Computed values

baddeleyite-type hafnia, substitutional Sn on the Hf site neighboring substitutional Y on the Hf site, charge +1, spin 1, about C1 symmetry, nucleus: Sn with 6 O at 2.00 to 2.13 Å, part of the defect, 4.52 Å from the atom with the most spin
functional: PBEsol on HSE06 geometries
net spin on the atom (in its Voronoi cell): -0.004 electrons